Compound & Symmetry & Functional & Result \\
\hline
BaIrGa4 & Pmma & DFT (r2SCAN) & Ba-5d N(EF) per eV per Ba atom 0.30; Ir-5d N(EF) per eV per Ir atom 0.35; Ga-4s N(EF) per eV per Ga atom 0.036; Ga-4p N(EF) per eV per Ga atom 0.28 \\
Y2Ti3O9 & Pnma & r²SCAN shifted to the HSE06 gap & refractive index na at 589 nm 2.33; n (E ∥ b, λ = 589 nm) 2.34; n (E ∥ c, λ = 589 nm) 2.32 \\
LuMgAu2 & Fm-3m, cubic & DFT (r2SCAN) & CIELAB lightness L* 90; redness (a*) -1; CIELAB b* (+ yellow, − blue) 22; CIE 1976 a,b chroma 22 \\
SrZnV2O7 & P21/c, monoclinic & hybrid DFT (HSE06) & calculated VBM–CBM gap 4.42 eV \\